{"compound": "gaseous GeCl3(OPh)", "system": "name: trichloro(phenoxy)germane", "method": "ωB97M-V//ωB97X-D3(BJ)", "remark": "not checked against measurements", "VIE [eV]": 9.00, "adiabatic ionization potential [eV]": 8.32, "EA_vert [eV]": 0.29, "adiabatic electron affinity EA_ad [eV]": 1.81, "negative-ion vertical detachment energy [eV]": 3.52}